Simulation summary

Within r2SCAN+rVV10, rhombohedral InSnTe (R$\bar{3}$m, #166) is found to have a mean atomic volume of 35.8 A^3/atom. Within TASK, trigonal Mg$_{2}$CdP$_{2}$ (P3m1, #156) is found to have an average electron effective mass of 0.30 m_0. hexagonal ZrVB$_{4}$ (P6/mmm, #191) ((1+1) SL) was studied in rMS-RPBEl, where its average DOS within approximately ±0.4 eV of the Fermi level equals 0.323 states/eV per atom. Within r²SCAN, ScRhCu2 (I4/mmm) is found to have a cell parameter a of 3.675 Å, a lattice constant c of 8.249 Å, a calculated density of 8.197 g/cm3 and a mean distance to the closest neighbouring atom of 2.599 Å. rhombohedral Rb$_{2}$BaSrI$_{6}$ (R3, #146) was studied in MACE-MPA-0 (machine-learned potential), where its ΔH$_{f}$ equals -1.80 eV per atom. cubic Zn$_{2}$SiS$_{4}$ (Fd$\bar{3}$m, #227) was studied in PET-OMat-S (machine-learned potential), where its ΔH$_{f}$ equals -0.49 eV per atom. Within r²SCAN, tetragonal TiCu$_{2}$Co$_{2}$ (I4/mmm, #139) is found to have a calculated band-gap energy of 0.00 eV. trigonal Rh$_{2}$CoAl$_{3}$ (P$\bar{3}$m1, #164) was studied in GGA-PBEsol, where its basal-plane ρλ equals 17.00 10⁻¹⁶ Ω m², its c-axis resistivity–mean free path product equals 17.08 10⁻¹⁶ Ω m², its Poisson's ratio (Voigt–Reuss–Hill average) equals 0.277, its polycrystalline P-wave velocity equals 6.766 km/s, its polycrystalline transverse sound velocity equals 3.761 km/s and its Debye temperature Θ$_{D}$ from the average sound velocity equals 536.3 K. CdHgZn2S4 (Cm) (+0.75% uniaxial strain along [010]) was studied in HSE, where its calculated band-gap energy equals 2.05 eV. CeNiAs (P63/mmc) was studied in GGA-PBEsol, where its mean atomic volume equals 18.5 A^3/atom. Within HSE, hexagonal Nb$_{3}$Co$_{2}$In$_{3}$ (P$\bar{6}$2m, #189) is found to have a mean atomic volume of 17.3 A^3/atom. Within r²SCAN, NaVTe3 (C2221) is found to have a ΔH$_{f}$ of -0.47 eV per atom. Within r²SCAN, cubic Rb$_{2}$LiScF$_{6}$ (Fm$\bar{3}$m, #225) is found to have a calculated min. direct gap of 7.579 eV. cubic Pt$_{7}$Ag (Fm$\bar{3}$m, #225) was studied in WC, where its ΔH$_{f}$ equals -0.01 eV per atom. Within GGA-PBEsol, rhombohedral ordered Sn$_{0.4}$Ge$_{0.3}$Si$_{0.3}$ (R3m, #160) is found to have a ΔH$_{f}$ of 0.13 eV per atom. Within r2SCAN+D3(BJ), hexagonal ordered W$_{0.5}$Mo$_{0.5}$S$_{2}$ (P$\bar{6}$m2, #187) is found to have a cell parameter a of 3.168 Å, a lattice constant c of 12.38 Å, a calculated density of 6.298 g/cm3 and a mean distance to the closest neighbouring atom of 2.402 Å. Within r²SCAN, hexagonal ScHf$_{2}$B$_{6}$ (P6/mmm, #191) is found to have a cell parameter a of 5.435 Å, a lattice constant c of 3.486 Å, a calculated density of 8.693 g/cm3 and a mean distance to the closest neighbouring atom of 2.046 Å. Within MS1, CsCl-type VRu is found to have an average DOS within approximately ±0.2 eV of the Fermi level of 1.528 states/eV per atom and a Fermi-surface average of v$_{F}$ of 3.230 10⁵ m/s. Within r²SCAN, Nb7Au (P4/mmm) (at 8 GPa) is found to have an average DOS within approximately ±0.2 eV of the Fermi level of 0.822 states/eV per atom. tetragonal LaIr$_{2}$P$_{2}$ (I4/mmm, #139) (pressure: 6 GPa) was studied in HSE, where its average DOS within approximately ±0.2 eV of the Fermi level equals 0.421 states/eV per atom. Within MN12-L, orthorhombic WAl$_{2}$ (Cmcm, #63) (pressure: 6 GPa) is found to have an average DOS within approximately ±0.2 eV of the Fermi level of 0.238 states/eV per atom. Within SevenNet-l3i5 (machine-learned potential), tetragonal BaIn$_{4}$Ge$_{2}$Si (P4/mmm, #123) (remark: without LO-TO splitting) is found to have a highest Γ-point phonon frequency of 160 cm-1. rhombohedral AgInTe$_{2}$ (R$\bar{3}$m, #166) was studied in LDA (VWN) (remark: doubtful), where its average DOS within approximately ±0.2 eV of the Fermi level equals 0.514 states/eV per atom. Within GGA-PBEsol, rhombohedral InGa$_{4}$N$_{2}$As$_{3}$ (R3m, #160) (pressure: 1.5 GPa) is found to have a min. optical phonon freq. at Γ (imag. as negative) of 30.27 cm-1.